Calculated properties

DFT-r2SCAN predicts that the O$_6$Pt$_2$Sr$_3$(111) surface in C2/c (outermost layer Sr, subsurface Sr and 2 O, from the bulk band edges) has an ionization energy of 2.90 eV.

DFT-HSE06 gives the F$_3$Sc(110) surface in Pm$\bar{3}$m (outermost layer half a layer of F, subsurface ScF, from the bulk band edges) an ionization energy of 13.17 eV.

r2SCAN+rVV10 predicts that the Br$_2$Mg(01$\bar{1}$3) surface in P$\bar{3}$m1 (outermost layer Br, subsurface Mg, from the bulk band edges) has an ionization energy of 7.30 eV.

DFT-r2SCAN predicts that the (110) surface of CdGeAsP in Cc (ending in half a plane of As over Cd, from the bulk band edges) has an ionization energy of 4.54 eV.